Calculated properties

- Hf5C4N (R-3m): LDA density of states N(E) averaged over approximately E$_{F}$ ± 0.4 eV 0.154 states/eV per atom